Calculated properties

RPBE predicts that the (100) surface of rutile VO2 (P42/mnm) (9.1 Å film) has a density of states within about 0.2 eV of the Fermi level of 0.376 states/eV per atom, a spin polarisation near the Fermi level of 99.58 % and a largest spin moment on one atom of 1.359 μB.
DFT-LDA gives VMn (Pm-3m) a density of states within about 0.2 eV of the Fermi level of 0.361 states/eV per atom and a mean Fermi velocity of 5.326 10⁵ m/s.
GGA-PBE gives Cu3Sn (P63/mmc) a density of states within about 0.2 eV of the Fermi level of 0.266 states/eV per atom.
r²SCAN+D4 gives the face-centered cubic Au (311) surface (6.2 Å film) a density of states within about 0.2 eV of the Fermi level of 0.285 states/eV per atom.
DFT-LDA predicts that delta′-Ti2N (I41/amd) has a density of states within about 0.2 eV of the Fermi level of 0.412 states/eV per atom.
GGA-PBE predicts that W3GeSi5 (Fmm2) (remark: doubtful) has a density of states within about 0.2 eV of the Fermi level of 0.108 states/eV per atom.
GGA-PBEsol predicts that MnNbP2 (P-3m1) has a density of states within about 0.2 eV of the Fermi level of 0.548 states/eV per atom, a mean Fermi velocity of 3.250 10⁵ m/s, a spin polarisation near the Fermi level of -5.16 % and a largest spin moment on one atom of 1.751 μB.
DFT-LDA gives the (10-11) surface of PdCo2Si6 (P-3m1) (6.2 Å film) a density of states within about 0.2 eV of the Fermi level of 0.329 states/eV per atom.